Simulation summary

Ta4Ni5Sn5 (I-4), neutral Sn vacancy (9-fold site), 28-atom cell, from the pure elements; optB88-vdW (remark: doubtful: it includes the strain energy of another functional's geometry); formation energy 3.82 eV
Na2S2O7 (#2), neutral Va_O center (site 7 of 7), 44-atom cell, from the pure elements; HSE06 hybrid DFT; formation energy 2.47 eV
BiInNa2I6 (#146), neutral In_Na center (site 1 of 2), 40-atom cell, from the pure elements; PET-OMat-S+D3(BJ) (machine-learned potential); formation energy 1.88 eV
Pd4MgBa2Sb3 (#115), neutral Va_Pd center (site 1 of 3), 40-atom cell, from the pure elements; DFT (PBEsol); formation energy 1.14 eV
RaB2PbO6 (#148), neutral Va_B center, 30-atom cell, from the pure elements; r²SCAN+rVV10 (remark: doubtful: it includes the strain energy of another functional's geometry); formation energy 10.43 eV
KAs (#19), neutral Va_K center (9-fold site), 32-atom cell, K-rich; r2SCAN meta-GGA; formation energy 1.76 eV
Ir2MnHf3 (#123), neutral B_i center, 24-atom cell, from the pure elements; r2SCAN meta-GGA; formation energy 0.56 eV
Ni3Ta (#194), neutral Ta_Ni center, 24-atom cell, Ni-rich; MACE-MPA-0 (machine-learned potential); formation energy 3.22 eV
Sc3SiS2 (Immm), neutral H interstitial, 30-atom cell, from the pure elements; r2SCAN meta-GGA; formation energy 0.49 eV
Ru2ZrSi2 (#139), neutral Va_Si center, 25-atom cell, from the pure elements; r2SCAN meta-GGA; formation energy 3.69 eV
Zn3PdY3Ge2 (#157), neutral Zn_Ge center, 54-atom cell, from the pure elements; r²SCAN+rVV10; formation energy 1.46 eV
In3Y10Te3 (#189), neutral Va_In center, 32-atom cell, from the pure elements; DFT-LDA (remark: doubtful: it includes the strain energy of another functional's geometry); formation energy 3.15 eV
Al2Ga3In2N7 (#8), neutral Va_N center (next to 2 Al, 1 Ga and 1 In), 42-atom cell, from the pure elements; DFT (PBEsol); formation energy 3.81 eV
CaRuFeSi2 (I-4m2), neutral Si vacancy, 25-atom cell, from the pure elements; DFT (PBEsol); formation energy 3.42 eV
Hf3Cu4Si4 (C2/m), neutral Cu-on-Hf antisite (6-fold site), 33-atom cell, from the pure elements; DFT (PBEsol); formation energy 2.76 eV
Ta4CuTe4Se4 (F-43m), neutral Se vacancy, 52-atom cell, from the pure elements; TM (remark: doubtful: it includes the strain energy of another functional's geometry); formation energy 3.98 eV